PET-MAD-S 1.6+D3(BJ) (machine-learned potential) gives InGaAlN3 (space group P3m1) a heat of formation of -0.76 eV per atom. PET-OMat-S (machine-learned potential) gives the Ti-W-Co compound TiWCo$_6$ (space group P$\bar{6}$m2, no. 187) a heat of formation of -0.19 eV per atom. r2SCAN+SOC gives VTi$_2$CN$_2$ (space group I4mm, no. 107) (remark: doubtful: it includes the strain energy of another functional's geometry) a heat of formation of -1.42 eV per atom. PET-OMAD-S (machine-learned potential) gives the Li-Ca compound LiCa$_3$ (space group Pm$\bar{3}$m, no. 221) a heat of formation of 0.05 eV per atom. RPBE predicts that Ta$_3$VC$_2$ (tantalum vanadium carbide) (space group P3m1, no. 156) has a heat of formation of -0.58 eV per atom. DFT-PBE predicts that Hf3TaC4 (space group Pm-3m) has a heat of formation of -0.93 eV per atom. DFT-PBEsol gives the Ag-Au compound AgAu$_2$ (space group I4/mcm, no. 140) a heat of formation of 0.21 eV per atom. DFT-PBEsol predicts that Nb$_2$CIn MAX phase has a heat of formation of -0.52 eV per atom.